First-principles data

AgCdFeF6 (P4_2nm, #102) by r²SCAN+U shifted to the HSE06 gap → optical absorption edge at 1 μm⁻¹ (direct transitions only) 3.30 eV, calculated energy difference ΔE (absorption onset minus band gap) 0.03 eV, optical absorption edge at 10 μm⁻¹ (direct transitions only) 3.34 eV, absorption coefficient at 589 nm from direct transitions 0.00 per μm, photovoltaic efficiency limit of a 0.5 μm film from direct optical transitions 2.0 %
TaMoC (P3m1, #156) by r²SCAN → average Bader volume per Ta atom 14.0 Å3, average Bader volume per Mo atom 15.3 Å3, average Bader volume per C atom 10.1 Å3
HgSb4S8 (C2/c, #15) by r²SCAN+rVV10 → mh* along b 0.31 m₀, effective hole mass along a direction tilted 2° from the c axis 0.49 m₀, hole mass 2° off the bc-plane normal 4.1 m₀
RbSrCl3 (Pm-3m, #221) by HSE → calculated Eg^dir 6.22 eV, calculated E_gap with SO coupling 5.98 eV
Mg2Zn5Ga4 (Immm, #71) by r²SCAN → Zn 3d partial density of states at the Fermi level per eV per Zn atom 0.010, Ga 4s partial density of states at the Fermi level per eV per Ga atom 0.10, Ga 4p partial density of states at the Fermi level per eV per Ga atom 0.29
LaRuRhB2 (F222, #22) by r²SCAN → imaginary part of the interband dielectric function at 3 eV 16, imaginary part of the interband dielectric function at 5 eV 8.1
Zr2Zn2In (P4/mbm, #127) by r²SCAN → volume-normalized absorption cross section of a small nanosphere in water (400–700 nm) 14 μm²/μm³, volume-normalized absorption cross section of a small nanosphere in water (700–1350 nm) 4.6 μm²/μm³
MnFe3O5 (Cmcm, #63) by r²SCAN+U shifted to the HSE06 gap → long-wavelength refractive index 2.44, electronic dielectric constant 5.94, RI at 589 nm 2.42, birefringence Δn at long wavelengths 0.177, Δn at 589 nm 0.417, optical absorption edge at 1 μm⁻¹ (direct transitions only) 1.85 eV
Se2S (P2_1, #4) by HSE → calculated bandgap energy 2.2 eV
CuZnP2O7 (P-1) by r²SCAN+U → minimum phosphorus–oxygen bond distance d_min 1.50 Å, minimum copper–oxygen bond distance d_min 1.90 Å, minimum zinc–oxygen bond distance d_min 1.97 Å
C6H13NO4 (P2/c) by r²SCAN+rVV10 → me* along c 3.4 m₀, conduction-band effective mass along the bc-plane normal 14 m₀, electron effective mass along b 39 m₀
ScMnB4 (P6/mmm, #191) by r²SCAN → R(450 nm) 44 %, R(550 nm) 48 %, R(633 nm) 49 %, R(650 nm) 49 %
Ti6C2O (P4_2/mnm, #136) by r²SCAN → imaginary part of the interband dielectric function at 0.5 eV 35, imaginary part of the interband dielectric function at 0.75 eV 25, imaginary part of the interband dielectric function at 1 eV 25, imaginary part of the interband dielectric function at 1.25 eV 22, imaginary part of the interband dielectric function at 1.5 eV 20, imaginary part of the interband dielectric function at 2 eV 16
SrPd5Sn2 (Immm, #71) by r²SCAN → bare Drude plasma energy 4.02 eV, minimum unscreened plasma energy over polarizations 3.17 eV, lowest bulk plasmon energy 11.15 eV, plasmonic quality factor −ε1/ε2 at 633 nm 0.41, solar absorptance αs (opaque) 37 %, visible transmittance T_vis at a film thickness of 10 nm 29 %
La5RhIn2 (Pbam) by r²SCAN → La 5d partial density of states at the Fermi level per eV per La atom 0.97, La 4f partial density of states at the Fermi level per eV per La atom 0.099, Rh 4d partial density of states at the Fermi level per eV per Rh atom 0.18, In 5s partial density of states at the Fermi level per eV per In atom 0.014, In 5p partial density of states at the Fermi level per eV per In atom 0.65
C20H28CuN10O8 (P-1) by r²SCAN+rVV10 shifted to the HSE06 gap → long-wavelength refractive index 1.64, electronic dielectric constant 2.70, RI at 589 nm 1.66, birefringence Δn at long wavelengths 0.125, Δn at 589 nm 0.132, constringence 48
C20H14F4I2N4O2 (P-1) by r²SCAN+rVV10 → minimum hydrogen–nitrogen bond distance d_min 1.02 Å, minimum carbon–hydrogen bond distance d_min 1.08 Å, minimum carbon–oxygen bond distance d_min 1.23 Å, minimum carbon–nitrogen bond distance d_min 1.33 Å, minimum carbon–fluorine bond distance d_min 1.34 Å, distance between nearest carbon atoms 1.39 Å
Y2Ni6Ge3 (P-62m, #189) by r²SCAN → volume per atom 15 Å^3/atom
Ti2W (P2_1/m, #11) by r²SCAN → net spin magnetisation including spin-orbit coupling 0.50 μB per formula unit
Rh4IrCu (C2/m, #12) by r²SCAN → main component Vzz of the EFG tensor at Cu -0.53 ×10²¹ V/m², electric field gradient asymmetry η at the copper nucleus 0.24, magnitude of e²qQ/h at the Cu site 2.84 MHz, highest-frequency Cu NQR line 1.43 MHz
C20H22N2O10 (P-1, #2) by r²SCAN+rVV10 shifted to the HSE06 gap → refractive index at 589 nm for light polarized at 40° to b 1.62, refractive index at 589 nm for light polarized along c 1.78, n (λ = 589 nm, E at 39° to a) 2.10
CaMg14FeO16 (P4/mmm, #123) by r²SCAN → mean-field transition temperature TMF 200 K, Curie-Weiss temperature θCW -191 K, energy span of the magnon dispersion 27 meV, maximum magnon velocity v_max 17 km s⁻¹
HoCrTeO6 (P-31c, #163) by r²SCAN+U → energy separation to the next valence band of the same spin 0.00 eV
Cs2SeI2Br4 (I4/mmm, #139) by r²SCAN+rVV10 → formation energy -1.0 eV/atom